First-principles data

ZrTaC$_{2}$ (P4/mmm) by r2SCAN → electronic DOS g(E$_{F}$) 0.271 states/eV per atom, ⟨v$_{F}$⟩ 7.996 10⁵ m/s, shear modulus (VRH average) 205.8 GPa, Hill Young's modulus E$_{H}$ 496.9 GPa, C$_{11}$ 543.8 GPa, C$_{12}$ 177.6 GPa
α-Sn by PBEsol → electronic DOS g(E$_{F}$) 0.064 states/eV per atom
LiGa$_{2}$ (P6/mmm) by PBE+D3(BJ) → electronic DOS g(E$_{F}$) 0.333 states/eV per atom
CaGa$_{2}$ (P6/mmm) by PBE+D3(BJ) → electronic DOS g(E$_{F}$) 0.413 states/eV per atom, ⟨v$_{F}$⟩ 7.669 10⁵ m/s
ScGe2InTe5 (P3m1), +0.5% biaxial strain in the (0001) plane by rVV10 → electronic DOS g(E$_{F}$) 0.127 states/eV per atom, strain-induced change in total energy 0.310 meV per atom, direction-averaged in-plane stress σ$_{ip}$ (positive for tension) 0.363 GPa
SiTe2 (P-3m1) by r2SCAN → electronic DOS g(E$_{F}$) 0.416 states/eV per atom, ⟨v$_{F}$⟩ 5.356 10⁵ m/s
Lu$_{2}$MnAlO$_{6}$ (P4/mmm), same cell size and shape as La$_{2}$MnAlO$_{6}$ by LDA (remark: doubtful) → electronic DOS g(E$_{F}$) 0.331 states/eV per atom, maximum site-projected spin moment 2.343 Bohr magnetons
NbGeC$_{2}$ (P6$_{3}$mc), at 6 GPa by AM05 (remark: doubtful) → electronic DOS g(E$_{F}$) 0.407 states/eV per atom
rutile VO2 (P42/mnm) by LDA+U → electronic DOS g(E$_{F}$) 0.528 states/eV per atom, DOS spin polarization near E$_{F}$ 100 %, maximum site-projected spin moment 1.134 Bohr magnetons
TiSnSe4 (P2/m) by r2SCAN → electronic DOS g(E$_{F}$) 0.242 states/eV per atom
NiAs-type PtSn (P6$_{3}$/mmc), uniaxially strained by -2% along [11$\bar{2}$0] by PBEsol → electronic DOS g(E$_{F}$) 0.372 states/eV per atom, ⟨v$_{F}$⟩ 9.882 10⁵ m/s, strain-induced change in total energy 0.929 meV per atom, longitudinal stress in uniaxial tension (+) or compression (−) -0.740 GPa
ZrTiSe$_{4}$, two-dimensional (2D) nanosheet, biaxial strain ε$_{∥}$ = +1.6% by GFN1-xTB (tight binding) → electronic DOS g(E$_{F}$) 0.328 states/eV per atom, strain-induced change in total energy 2.651 meV per atom, average in-plane stress σ$_{2D}$ (+ tensile, − compressive) 0.705 N/m